Task: estimate the r2SCAN meta-GGA result for Ge substituting for C in B1 tantalum monocarbide (1 in 27).
Answer: lattice constant a 4.494 Å, mean distance from the doped site to its 6 nearest neighbours 2.440 Å and change in volume per atom 2.109 %

Q: What does r²SCAN+rVV10 give for As substituting for Se (site 2 of 2) in monoclinic Mo4SSe2Te5 (Cm) (1 in 4)?
A: The lattice constant a is 27.72 Å, the lattice constant b is 3.448 Å, the lattice constant c is 5.966 Å, the mean distance from the doped site to its 3 nearest neighbours is 2.519 Å and the change in volume per atom is -1.013 %.